(100) orthorhombic Mo3Sc2Ge4 surface (Pnma, No. 62), terminated by 2 Sc, with Ge beneath by DFT-r2SCAN → outer atoms move out from slab middle (Sc) -0.14 Å
BPS4 (I222), (001) surface, ending in 2 S over BP, from the bulk band edges by DFT-HSE06 → ionization potential 6.57 eV
(001) monoclinic ordered Bi2Te2.5Se0.5 surface (C2/m, No. 12), terminated by half a plane of Te, with Te and Bi beneath by r²SCAN+rVV10 → outer atoms move out from slab middle (Te) 0.10 Å
(100) triclinic CoBaP2O7 surface (P-1, No. 2), O-terminated, with O and BaCoO beneath, from the bulk band edges by DFT-HSE06 → electron affinity 2.32 eV
wurtzite GaN (P6_3mc, No. 186), bismuth dopant on a gallium site, at the chemical potential limit most favorable to the defect by r²SCAN with HSE06 band edges (remark: further charges may be stable) → formation energy with Fermi level in mid gap 4.51 eV
bixbyite In2O3 (Ia-3, No. 206), zirconium–carbon complex (Zr(In)–C(O)) by DFT-r2SCAN (remark: C_O–Zr_In(+7) may not be converged) → metastable transition level above valence band (+7/+6) 0.25 eV
Ag2HgGeTe3S (Cm), S vacancy, in the growth that favours it most by r²SCAN+rVV10 with HSE06 band edges (remark: further charges may be stable) → formation energy with Fermi level in mid gap 1.13 eV
wurtzite AlN, carbon dopant on a nitrogen site by r²SCAN with HSE06 band edges → emission width at 300 K (electron capture at charge 0) 0.56 eV